Computed values

Compound, Space group, Theory, Calculated least direct gap [eV], Calculated band gap with spin-orbit coupling [eV], Calculated least direct gap with spin-orbit coupling [eV]
AcSiS3, P21/c, HSE, 3.80, 3.64, 3.79